{"compound": "Na2LiRhH6(110) surface", "space_group": "Fm-3m, No. 225", "system": "10.2 Å thick", "method": "HSE", "electron affinity [eV]": 2.21}
{"compound": "W7Mo5", "space_group": "Cmmm, No. 65", "method": "BEEF-vdW", "density of states within about 0.4 eV of the Fermi level [states/eV per atom]": 0.567}
{"compound": "YNiAl3(010) surface", "space_group": "Pnma, No. 62", "system": "8.0 Å thick", "method": "r²SCAN+rVV10", "remark": "doubtful: it includes the strain energy of another functional's geometry", "surface energy [J/m2]": 1.76}
{"compound": "AgZn2GaS4(100) surface", "space_group": "I-42m, No. 121", "system": "11.0 Å thick", "method": "HISS", "theoretical smallest direct gap [eV]": 3.003}
{"compound": "ZrTa5Al2C4", "space_group": "P-3m1, No. 164", "system": "W_Ta (site 3 of 3), 1-in-20 replacement", "method": "HSE", "density of states within about 0.4 eV of the Fermi level [states/eV per atom]": 0.197}
{"compound": "kesterite-type Cu2ZnGeTe4", "system": "P_Cu (site 2 of 2), 1-in-8 replacement", "method": "HSE", "substitution energy [eV]": 3.23}
{"compound": "La2PdCu3Sn4", "space_group": "C222, No. 21", "system": "Al_Sn (site 2 of 3), 1-in-12 replacement", "method": "SevenNet-0 (machine-learned potential)", "substitution energy [eV]": -0.01}
{"compound": "LuScTa2O8", "space_group": "P2, No. 3", "method": "r²SCAN0", "theoretical widest gap near the Fermi level [eV]": 6.907, "theoretical gap between filled and empty levels [eV]": 6.907}
{"compound": "Hf2Se3(100) surface", "space_group": "P2_1/m, No. 11", "system": "12.7 Å thick", "method": "GGA-PBEsol", "work function [eV]": 4.24}
{"compound": "TiPtS2Se2", "space_group": "Pm, No. 6", "method": "HSE", "theoretical widest gap near the Fermi level [eV]": 1.066, "theoretical gap between filled and empty levels [eV]": 1.066}
{"compound": "FeGaGe(010) surface", "space_group": "Fddd, No. 70", "system": "4.3 Å thick", "method": "r²SCAN", "magnetic moment [μB/atom]": 0.89}
{"compound": "VMo2(001) surface", "space_group": "C2/m, No. 12", "system": "4.4 Å thick", "method": "HSE", "remark": "doubtful: it includes the strain energy of another functional's geometry", "surface energy [J/m2]": 3.18}
{"compound": "CoPTe", "space_group": "P21/c", "system": "(010) surface, 11.5 Å film", "method": "HSE", "theoretical smallest direct gap [eV]": 0.713}
{"compound": "La8P3NTe4", "space_group": "R-3m, No. 166", "system": "Te_i[0], vs. pure elements, 32 atoms/cell", "method": "HSE", "remark": "doubtful: it includes the strain energy of another functional's geometry", "formation energy [eV]": -1.60}
{"compound": "cubic perovskite strontium metasilicate", "system": "Nb_Si, 12.5% Nb doping", "method": "r²SCAN", "net spin moment of the cell [μB]": 1}
{"compound": "WMoSeTe3", "space_group": "Pmn2_1, No. 31", "system": "two-dimensional crystal, 1-layer", "method": "HSEsol", "remark": "doubtful", "ionization potential [eV]": 5.42}
{"compound": "Cd2Hg2Zn4Se7S", "space_group": "Pm, No. 6", "method": "HSE", "theoretical band gap [eV]": 1.16}
{"compound": "SnSi11", "space_group": "P31m", "system": "neutral Si vacancy (site 5 of 5), 36-atom cell", "method": "optPBE-vdW", "remark": "doubtful", "net spin moment of the cell [μB]": 0.496, "largest spin moment on one atom [μB]": 0.090}
{"compound": "Si3Ge2Sn", "space_group": "Pm", "system": "neutral Ge vacancy (next to 1 Si and 3 Sn), 24-atom cell, from the pure elements", "method": "GGA-PBEsol", "formation energy [eV]": 1.18}
{"compound": "ScAu2Al", "space_group": "Fm-3m", "system": "Ga substituting for Al, 1 in 8", "method": "GGA-PBEsol", "substitution energy [eV]": 0.33}
{"compound": "Ba6AlIn3O12", "space_group": "Amm2", "method": "r²SCAN", "formation energy [eV/atom]": -2.60}
{"compound": "ZrTe", "system": "(110) film, about 10 Å thick, with Se for the outermost Te", "method": "HSE", "theoretical band gap [eV]": 0.00}
{"compound": "CsCuS", "space_group": "Cmcm, No. 63", "system": "P_S, 1-in-12 replacement", "method": "SOGGA", "remark": "doubtful: it includes the strain energy of another functional's geometry", "substitution energy [eV]": 2.32}
{"compound": "Na2ThF6", "space_group": "P321", "system": "neutral Na vacancy, 27-atom cell", "method": "TASK", "net spin moment of the cell [μB]": 1.002, "largest spin moment on one atom [μB]": 0.098}